First-principles data

Task: estimate the DFT-r2SCAN result for Fe<sub>3</sub>Ni<sub>2</sub> (#123) (uniaxial strain ε = +1.6% along [100]).
Answer: calculated bandgap energy 0.0 eV